First-principles data

* Ca1 Ge1 O5 V1 (C2/c): hybrid DFT (HSE06) calculated band gap 2.41 eV
* Al6 Co1 Ge2 (P$\bar{6}$2m): DFT (r2SCAN) unscreened plasma energy of free electrons 4.95 eV, least unscreened plasma energy over polarisations 3.79 eV, lowest plasmon 17.18 eV, sunlight absorbed by an opaque piece 37 %, daylight through a 10 nm film 9 %, width of hyperbolic range 0.00 eV
* Y3As2Te (P-3m1): r2SCAN+rVV10 (remark: metallic, and in good metals electrons carry most of the heat) electronic thermal conductivity by Wiedemann Franz at 300 K (r2SCAN) 37 W/(m K), bulk over shear modulus 1.50, longitudinal sound speed 5.02 km/s, transverse sound speed 2.98 km/s, mean sound speed 3.30 km/s, Debye temperature 332 K, minimum lattice thermal conductivity 0.70 W/(m K)
* K3Fe2Cl9 (P-3m1): r2SCAN+U+rVV10 Neel temperature 138 K, mean field temperature 284 K, Curie Weiss temperature -383 K, magnon bandwidth 27 meV, fastest magnon speed 11 km/s